1. Li2TaNbS6 [R3]: HSE06@PBE calculated smallest valence-to-conduction band gap at the same k-point 1.833 eV
2. BaMg4La [F-43m]: PET-MAD-S 1.6 (machine-learned potential) Hill-averaged shear modulus GH 18.41 GPa, Hill-averaged Young's modulus 46.05 GPa, C11 54.79 GPa, C12 18.76 GPa, C44 18.68 GPa
3. RuNiGe4 [R-3m], +1% uniaxial strain along [11-20]: DFT-PBEsol volume 16.0 Å³ per atom
4. FeSi [P2_13], cell parameters taken from RuSi: RPBE DOS within ~0.2 eV of EF 0.893 states/eV per atom, spin polarization ratio near the Fermi energy -75.64 %, highest spin magnetic moment among all atomic sites 1.217 Bohr magnetons